Calculated properties

[Cu(Me-amd)]2/N2O thermal ALD of Cu on Cu(111), doses: 10 Pa for 2 s then 100 Pa for 10 s, with 5 s purges, Me-amd: N,N'-dimethylacetamidinate | a mean-field microkinetic model on optB88-vdW//rev-vdW-DF2 (worse than guessing on published processes) (remark: this model missed its lab check; the precursor already loosens a ligand as it lands; the model has no sink for the precursor's carbon, so any that stays limits growth; saturation is unsure, as dense layers rebuild the surface; no growth of Cu, with solid C favoured; that may be false, as this functional puts deposition too far uphill; not yet steady) | net Cu growth per cycle (100 °C): 0.038 atoms/nm²